[r2SCAN+rVV10] Rb2NpSe3 (C2/m): hole mass (along b) = 2.4 m_e, hole mass (along a) = 6.3 m_e
[r2SCAN with spin–orbit coupling] CsBePO4 (Pnma): valence spin splitting = 0.00 meV, valence spin splitting coefficient α = 0.00 eV Å, conduction spin splitting = 0.00 meV, conduction spin splitting coefficient α = 0.00 eV Å
[HSE06] Sr2La2MgRu3O12 (P1): theoretical band gap = 0.47 eV
[HSE06] BaSrFe4O8 (Cmc21): sizes of the largest moments within atomic spheres (Fe) = 3.72 μB
[r2SCAN] SrGa2Al3 (C2/m): interband ε2 (0.5 eV) = 69, interband ε2 (0.75 eV) = 49, interband ε2 (1 eV) = 44, interband ε2 (1.25 eV) = 43, interband ε2 (1.5 eV) = 34, interband ε2 (2 eV) = 30
[HSE06] PtSi64 (R-3m): theoretical band gap with spin-orbit coupling = 0.82 eV
[r2SCAN] ZrPtCu4 (F-43m): elastic constant (C11) = 292 GPa, elastic constant (C12) = 130 GPa, elastic constant (C44) = 72.1 GPa
[r2SCAN] Hf3Pd4In2 (P-3m1): field gradient Vzz (In) = -5.74 ×10²¹ V/m², field gradient's asymmetry (In) = 0.00, quadrupole coupling size (In) = 107 MHz, highest NQR line (In) = 17.9 MHz
[r2SCAN] Cr4ZnGeC2 (P-6m2): plasma frequency = 2.89 eV, rms Fermi velocity = 2.93 ×10⁵ m/s, resistivity times mean free path = 21.4 ×10⁻¹⁶ Ω m², lowest plasma frequency = 1.25 eV, highest plasma frequency = 3.43 eV, resistivity times mean free path along best axis = 15.7 ×10⁻¹⁶ Ω m²
[r2SCAN+U] Yb2CoIrO6 (C2/m): formation energy = -2.24 eV per atom
[r2SCAN] Ca2YVO6 (P21/c): field gradient Vzz (V) = -1.30 ×10²¹ V/m², field gradient's asymmetry (V) = 0.86, quadrupole coupling size (V) = 1.64 MHz, highest NQR line (V) = 0.323 MHz
[r2SCAN+rVV10] C22H22CoN4O6 (P-1): elastic constant (C45) = -4.8 GPa, elastic constant (C46) = -1.9 GPa, elastic constant (C56) = -1.6 GPa